DFT results

Q: What does vdW-DF3-opt2 give for a silver dopant on a gold site (site 1 of 2) in Sr4Au3Bi [I4/mmm] (1 in 15)?
A: The density of states within about 0.4 eV of the Fermi level is 0.497 states/eV per atom.

Task: estimate the DFT-HSE06 result for Na6AsBi [P-6m2].
Answer: volume 27.9 Å³/atom